First-principles data

C10H10N8Ni (P-1, #2); r²SCAN+rVV10; net magnetic moment μ 0.00 μB per atom
LaZnTl (P63/mmc, #194); r2SCAN; occupation n_6s per Tl atom 1.4; DOS-weighted average of E − EF over occupied Tl 6s states -6.97 eV; occupation n_6p per Tl atom 2.7; DOS-weighted average of E − EF over occupied Tl 6p states -1.70 eV